With r2SCAN meta-GGA, we obtain for a Ru_{Li}^{×} center in LiSr2RuO6 (space group Fm-3m) (simulation box of 40 atoms) an average DOS within approximately ±0.4 eV of the Fermi level of 0.572 states/eV per atom. Calculations on the (001) surface of Mg8Rh2Au (space group C2/m) (12.4 Å film) with DFT (PBEsol) yield a computed VBM–CBM gap of 0.00 eV.